| Crystal | Space group | System | Method | Remark | Result | experimental value |
|---|---|---|---|---|---|---|
| rhombohedral Ni3Si4 | R-3m | - | r²SCAN | - | rigidity modulus 69 GPa; Young's modulus 183 GPa | - |
| monoclinic Y2O2(O2) | C2/m | - | G0W0 with the Bethe-Salpeter equation (from r2SCAN) | estimated for the indirect exciton, with the direct one at 4.81 eV | theoretical Eg^opt (G0W0+BSE) 4.68 eV | - |
| monoclinic ScTi5N6(131) | C2/m | - | r²SCAN | - | γ_surf 1.47 J/m2 | - |
| monoclinic Sc2Ti2O7 | C2/m | - | r²SCAN | - | atomic volume 13.1 Å³/atom | - |
| monoclinic Ba12Sr4MnTi15O48 | Cm | - | r2SCANh | - | theoretical band gap 3.40 eV | - |
| Y7V8MoO32 | C2 | - | r2SCANh | - | theoretical band gap 1.54 eV | - |
| monoclinic TmSb15Br48(22-1) | Cm | - | r2SCAN+rVV10 | - | γ_surf 0.18 J/m2 | - |
| trirutile-type magnesium tantalate | - | - | r²SCAN | - | D_calc 7.81 g/cc; energy above the convex hull of competing phases 6 meV per atom; cohesive energy 6.99 eV per atom | - |
| tetragonal ScSbSe | P4/nmm | - | r²SCAN | - | atomic volume 24.4 Å³/atom | - |
| monoclinic Ba17PbCr12S36 | C2 | - | HSE06 | - | D_calc 4.60 g/cc; energy above the convex hull of competing phases 48 meV per atom | - |
| ZnInGaO4 | Imma | (110) surface | r²SCAN | - | γ_surf 1.06 J/m2 | - |
| Hf4N | C2/m | - | r²SCAN | - | formation energy per atom -0.85 eV per atom | - |
| tetragonal SrZnIn3(112) | I4mm | - | r²SCAN | on the Zn side of (112), N next to Sr, H to In, Sr and Zn | dissociation barrier of adsorbed NH3 (r2SCAN) 1.69 eV; r2SCAN activation energy for NH3 dissociation from the gas phase 0.90 eV; r²SCAN transition state energy for dissociative chemisorption of NH3 0.904 eV | - |
| Sr2ScSbO6 | P21/c | neutral Sb vacancy, Sb-rich | r2SCAN+rVV10 | - | E_form 12.61 eV | - |
| tetragonal silicon dioxide (SiO2) | I-42d | (100) facet | r2SCAN+rVV10 | may be polar | γ_surf 3.39 J/m2 | SiO2 (phase not stated): mean surface energy = 0.3 J/m² |
| stannite-type CZGSe | - | - | r2SCAN+rVV10 | - | particle elongation (Gibbs–Wulff construction) 1; equilibrium morphology flatness 1.163; mean specific surface energy of the Wulff polyhedron 0.60 J/m2; E_f of a 5 nm nanoparticle -0.318 eV per atom; sphericity (Wulff construction) 0.95 | - |
| cubic GdRh3 | Pm-3m | - | r²SCAN | - | theoretical band gap 0.00 eV | - |
| orthorhombic Ba4Y2Cu6NiO15 | Cmmm | - | r²SCAN | - | D_calc 6.25 g/cc; energy above the convex hull of competing phases 18 meV per atom; cohesive energy 5.10 eV per atom; density of states at the Fermi level 0.12 per eV per atom | - |
| double perovskite Sr2NdBiO6 | - | - | r2SCAN+rVV10 | - | rigidity modulus 61 GPa; Young's modulus 157 GPa | - |
| hexagonal BaInPb | P63/mmc | - | r2SCAN+rVV10 | - | net magnetic moment μ 0.00 μ_B/atom | - |
| tetragonal Mg8CoPd40Sb7 | I4/mmm | - | r²SCAN | - | bulk modulus B0 139 GPa | - |
| ZnSe | Fm-3m | - | r²SCAN | - | formation energy per atom -0.53 eV per atom | ZnSe (F-43m): formation enthalpy = -163.2 kJ/mol (298 K) |
| monoclinic BiSc6Se3(100) | P21/m | - | r²SCAN | - | γ_surf 0.91 J/m2 | - |
| NaYMo2O8 | I-4 | - | r²SCAN | - | net magnetic moment μ 0.00 μ_B/atom | - |